[r²SCAN] Cl_Cu substitutional defect at the Σ5(310)[001] STGB in fcc Cu, one Cl atom per 0.20 nm² of boundary, pulled along its normal at 0 K with the lateral lattice held, 40-site bicrystal 3.6 Å across at its narrowest with boundaries 12 Å apart, strain counted from the clean bicrystal's length (remark: a rearranged structure's, as its atoms slid first): most-stretched Cu–Cu bond length at peak stress = 3.58 angstrom, radius of the largest void at peak stress, measured to the nearest nucleus = 2.1 angstrom, maximum relative lateral slip of neighbor atoms at the stress maximum = 0.6 angstrom